Calculated properties

zirconium antimonide Zr2Sb (Pnma)
functional: DFT-r2SCAN
L* (CIELAB colour): 75
CIELAB a* (+ red, − green): 0.00
CIE b*: 2
C* (CIELAB color): 2

niobium vanadium gallium carbide NbVGaC (P-3m1)
functional: DFT-r2SCAN
resistivity–mean free path product along the worst axis: 32.2 ×10⁻¹⁶ Ω m²

Sc2Ni2In (P4/mbm)
functional: DFT-r2SCAN
average QTAIM charge of Sc: 1.51 e
average QTAIM charge of Ni: -1.21 e
average QTAIM charge of In: -0.61 e

potassium gold telluride KAuTe (Pmma)
functional: r2SCAN+rVV10
average QTAIM charge of K: 0.81 e
average QTAIM charge of Au: -0.34 e
average QTAIM charge of Te: -0.47 e

La2Mg16Pd (R3m)
functional: DFT-r2SCAN
volume per atom: 23.9 Å³/atom

magnesium chromium fluoride MgCrF6 (R-3)
functional: r2SCAN+U
convex hull distance ΔE_hull: 0.0 meV/atom
density ρ: 3.29 g/cc

MgCoP2O7 (P-1)
functional: r2SCAN+U
calculated band-gap energy: 3.76 eV

barium manganese fluoride Ba2MnF6 (P-3m1)
functional: r2SCAN+U
total magnetic moment per atom: 0.00 μ_B/atom

CuZnP2O7 (P2_1/c)
functional: r2SCAN+U
convex hull distance ΔE_hull: 0.0 meV/atom
density ρ: 4.22 g/cc

Li3SbO4 (P2/c)
functional: DFT-r2SCAN
distance between the nearest antimony and oxygen atoms: 1.93 Å
distance between the nearest lithium and oxygen atoms: 2.03 Å

KPuO2(NO3)3 (C2/c)
functional: r2SCAN+U
EFG V_zz (K): -1.04 ×10²¹ V/m²
electric field gradient asymmetry η at the potassium nucleus: 0.28
absolute value of eQV_zz/h at the potassium nucleus: 1.52 MHz
K NQR frequency ν_NQR (highest line): 0.771 MHz

PdTeSe (Pmn2_1)
functional: DFT-r2SCAN
width of the photon-energy range with hyperbolic dispersion: 0.00 eV
average interband ε₂ between 800 and 2500 nm: 37

ScPt9In2 (P4/mmm)
functional: DFT-r2SCAN
resistivity–mean free path product along the worst axis: 15.8 ×10⁻¹⁶ Ω m²

LaMnNiGe2 (I-4m2)
functional: DFT-r2SCAN
J_s: 0.52 T
spin polarization P at the Fermi energy: 12 %

iridium niobium sulfide IrNb3S6 (P6_322)
functional: DFT-r2SCAN
EFG V_zz (S): 7.83 ×10²¹ V/m²
electric field gradient asymmetry η at the sulfur nucleus: 0.21
absolute value of eQV_zz/h at the sulfur nucleus: 13.1 MHz
S NQR frequency ν_NQR (highest line): 6.62 MHz

strontium iron oxide Sr2FeO4 (P2_1/c)
functional: r2SCAN+U
conduction-band density-of-states effective mass: 10 m_0
N_c at 300 K: 8.2e+20 cm^-3
E(next same-spin CB) − E(lowest CB): 0.00 eV
effective mass of a hole (m*_h): 15 m_0
m*_DOS,h: 10 m_0
N_v at 300 K: 8.3e+20 cm^-3

Ce3Sb2N2 (C2/m)
functional: r2SCAN shifted to the HSE06 gap
refractive index at 589 nm nearly normal to the bc plane: 2.58
refractive index n along [010] at λ = 589 nm: 3.82
RI at 589 nm (5° from the c axis): 3.60

magnesium zirconium sulfide Mg2ZrS4 (P4_122)
functional: DFT-r2SCAN
in-plane (ab) electron effective mass: 0.90 m_0
electron effective mass along c: 0.71 m_0

intermetallic LaMgAg2 (Amm2)
functional: DFT-r2SCAN
reflectance (λ = 450 nm): 52 %
reflectance (λ = 550 nm): 57 %
reflectance (λ = 633 nm): 64 %
reflectance (λ = 650 nm): 65 %

potassium thallium bromide K3Tl2Br5 (C2/m)
functional: r2SCAN+rVV10
energy offset between the first and second valence bands: 0.07 eV

intermetallic Hf2CuAg3 (P4mm)
functional: DFT-r2SCAN
distance between the nearest hafnium and silver atoms: 2.75 Å
distance between the nearest copper and silver atoms: 2.78 Å
Ag–Ag nearest-neighbor distance: 2.82 Å

Sr2Pt4Ge3P (P-4m2)
functional: DFT-r2SCAN
distance between the nearest platinum and germanium atoms: 2.49 Å
distance between the nearest platinum and phosphorus atoms: 2.49 Å
distance between the nearest strontium and germanium atoms: 3.25 Å

Na2CuAsS4 (I-4)
functional: DFT-r2SCAN
EFG V_zz (Cu): 1.01 ×10²¹ V/m²
electric field gradient asymmetry η at the copper nucleus: 0.00
absolute value of eQV_zz/h at the copper nucleus: 5.40 MHz
Cu NQR frequency ν_NQR (highest line): 2.70 MHz
EFG V_zz (As): 1.64 ×10²¹ V/m²
electric field gradient asymmetry η at the arsenic nucleus: 0.00

intermetallic Ti3Fe4Al (P4/mmm)
functional: DFT-r2SCAN
unscreened free-electron (Drude) plasma energy: 3.81 eV
lowest bare plasma energy over all polarisations: 2.89 eV
lowest volume plasmon energy E_p: 17.08 eV
solar absorptance of an opaque sample: 46 %
visible light transmittance of a 10 nm film: 13 %
width of the photon-energy range with hyperbolic dispersion: 0.00 eV

LaCr(AsO4)2 (P-3m1)
functional: r2SCAN+U
absolute value of eQV_zz/h at the chromium nucleus: 3.60 MHz
Cr NQR frequency ν_NQR (highest line): 1.80 MHz
EFG V_zz (As): -5.00 ×10²¹ V/m²
electric field gradient asymmetry η at the arsenic nucleus: 0.00
absolute value of eQV_zz/h at the arsenic nucleus: 37.6 MHz
As NQR frequency ν_NQR (highest line): 18.8 MHz

cobalt rhodium phosphide CoRhP (P4/nmm)
functional: DFT-r2SCAN
σ_abs/V for a small spherical nanoparticle in water at λ = 400–700 nm: 10 μm²/μm³
σ_abs/V for a small spherical nanoparticle in water at λ = 700–1350 nm: 5.3 μm²/μm³

francium plutonium oxide Fr4PuO5 (I4)
functional: r2SCAN+rVV10
convex hull distance ΔE_hull: 11 meV/atom
density ρ: 8.10 g/cc
formation energy with SOC: -2.165 eV per atom

PtRh5Te12 (C2/m)
functional: r2SCAN+rVV10
bare plasma frequency ω_pl: 3.42 eV
r.m.s. Fermi speed: 5.01 ×10⁵ m/s
ρ_0λ product: 22.7 ×10⁻¹⁶ Ω m²
ħω_p,min: 1.94 eV
ħω_p (max): 4.01 eV
best-axis ρλ: 16.7 ×10⁻¹⁶ Ω m²

Li2Sn(OH)6 (P2_1/c)
functional: DFT-r2SCAN
effective hole mass along a direction tilted 8° from the c axis: 5.3 m_0
hole effective mass at 8° from the normal to the bc plane: 7.8 m_0
b-axis hole mass m_h,b: 12 m_0

Ba4PI2Br (P2/m)
functional: r2SCAN+rVV10
interband part of Im ε(ω) at a photon energy of 3 eV: 2.1
interband part of Im ε(ω) at a photon energy of 5 eV: 2.8

intermetallic CrFeIr2 (P4/mmm)
functional: DFT-r2SCAN
interband part of Im ε(ω) at a photon energy of 3 eV: 32
interband part of Im ε(ω) at a photon energy of 5 eV: 7.9

intermetallic Sr3Sn2Bi4 (C2/c)
functional: r2SCAN+rVV10
formation energy per atom: -0.62 eV per atom